Simulation summary

optB88-vdW//rev-vdW-DF2 predicts that CH$_{2}$C(C)CH(a) → CH$_{2}$C(C)C(a) + H(a) on the Ru(0001) facet (remark: not checked against measurements) has a ΔE$_{rxn}$ (species adsorbed separately) of 0.31 eV.